{"formula": "intermetallic SrMn2Bi2", "sg": "P-3m1, no. 164", "xc": "HSE06", "remark": "not the ground state", "elastic constant C13 [GPa]": 21.51, "elastic constant C33 [GPa]": 63.96, "elastic constant C44 [GPa]": 22.44, "largest atomic spin magnetic moment [μ_B]": 4.742, "polycrystalline Poisson's ratio ν (Hill average)": 0.256, "longitudinal wave speed cL in a polycrystal [km/s]": 3.239}
{"formula": "SrBeAsH", "sg": "P3m1", "xc": "PBEsol", "elastic constant C13 [GPa]": 28.87, "elastic constant C33 [GPa]": 96.86, "elastic constant C44 [GPa]": 54.96, "polycrystalline Poisson's ratio ν (Hill average)": 0.177, "longitudinal wave speed cL in a polycrystal [km/s]": 5.419, "vt (polycrystal) [km/s]": 3.396}
{"formula": "LaPtTe", "sg": "P-6m2", "xc": "rev-vdW-DF2", "elastic constant C13 [GPa]": 55.16, "elastic constant C33 [GPa]": 103.0, "elastic constant C44 [GPa]": 41.08, "polycrystalline Poisson's ratio ν (Hill average)": 0.327, "longitudinal wave speed cL in a polycrystal [km/s]": 3.680, "vt (polycrystal) [km/s]": 1.867}
{"formula": "strontium platinum tungsten oxide SrPtWO6", "sg": "P312, no. 149", "xc": "PBEsol", "elastic constant C13 [GPa]": 69.87, "elastic constant C33 [GPa]": 101.0, "elastic constant C44 [GPa]": 39.63, "polycrystalline Poisson's ratio ν (Hill average)": 0.330, "longitudinal wave speed cL in a polycrystal [km/s]": 4.546, "vt (polycrystal) [km/s]": 2.290}
{"formula": "RbMgAs3O6", "sg": "R3, no. 146", "xc": "PBEsol", "elastic constant C13 [GPa]": 14.85, "elastic constant C33 [GPa]": 71.90, "elastic constant C44 [GPa]": 13.89, "polycrystalline Poisson's ratio ν (Hill average)": 0.234, "longitudinal wave speed cL in a polycrystal [km/s]": 3.218, "vt (polycrystal) [km/s]": 1.898}
{"formula": "MgLa2SiO6", "sg": "R-3, no. 148", "xc": "LDA+U", "elastic constant C13 [GPa]": 110.6, "elastic constant C33 [GPa]": 383.9, "elastic constant C44 [GPa]": 95.73, "polycrystalline Poisson's ratio ν (Hill average)": 0.382, "longitudinal wave speed cL in a polycrystal [km/s]": 6.208, "vt (polycrystal) [km/s]": 2.710}
{"formula": "Rb2BaMgSb2", "sg": "P-4m2", "xc": "PBEsol", "elastic constant C13 [GPa]": 11.36, "elastic constant C33 [GPa]": 29.01, "elastic constant C44 [GPa]": 5.48, "polycrystalline Poisson's ratio ν (Hill average)": 0.304, "longitudinal wave speed cL in a polycrystal [km/s]": 2.707, "vt (polycrystal) [km/s]": 1.436}
{"formula": "Ge5S2Se2Te", "sg": "R3m", "xc": "PBEsol", "elastic constant C13 [GPa]": 30.00, "elastic constant C33 [GPa]": 56.71, "elastic constant C44 [GPa]": 37.28, "polycrystalline Poisson's ratio ν (Hill average)": 0.242, "longitudinal wave speed cL in a polycrystal [km/s]": 4.055, "vt (polycrystal) [km/s]": 2.365}